Formula & System & Functional & Remark & O-C bond distance [Å] & O-Hf bond distance [Å] & Height along the surface normal, measured from the adsorbate-free slab's topmost heavy atom [Å] \\
\hline
amorphous SiO2 with 4.1 F per nm² & O atom (in C4H12HfO4; bonded to C and Hf; one of 3 alike) of reacted Hf(OMe)4 (split into C3H9HfO3 (on O) and CH3O (on Si)), coverage 0.69 per nm² & r2SCAN+rVV10 & one small patch, and a learned potential made the glass; the surface is metastable, as it has a lower form; other products may be lower & 1.42 & 1.95 & -1.0 \\